Calculated properties

DFT-r2SCAN run on K2CrOsO6 (Fm-3m) finished: calculated bandgap energy = 0.0 eV
DFT-r2SCAN run on Ca2 Ge2 O7 Sr1 (I4/mmm, No. 139) finished: calculated bandgap energy = 2.5 eV
DFT-HSE06 run on F13 Mn4 Tl3 (I4/mmm, No. 139) finished: calculated bandgap energy = 0.1 eV
HSEsol run on LuCu2ScS4 (P3m1) finished: calculated bandgap energy = 2.0 eV
DFT-r2SCAN run on Ba2FeN3 (Cmce) finished: calculated bandgap energy = 0.0 eV
DFT-HSE06 run on Ag3 Li1 O2 (Ibam, No. 72) finished: calculated bandgap energy = 1.9 eV
DFT-HSE06 run on Ag1 Pa1 Se3 (Cmcm, No. 63) finished: calculated bandgap energy = 0.6 eV
DFT-r2SCAN run on Cu3 Mn3 P2 Si1 (P-62m, No. 189) finished: calculated bandgap energy = 0.0 eV
DFT-HSE06 run on anhydrite-type NaClO4 finished: calculated bandgap energy = 8.0 eV
r²SCAN+rVV10 run on H2 O3 Ti1 (Cm, No. 8) finished: calculated bandgap energy = 3.9 eV
r²SCANh run on Mo1 O4 Rb2 (R3m, No. 160) finished: calculated bandgap energy = 5.6 eV
DFT-HSE06 run on Ba2 P7 Te1 (C2/m, No. 12) finished: calculated bandgap energy = 1.8 eV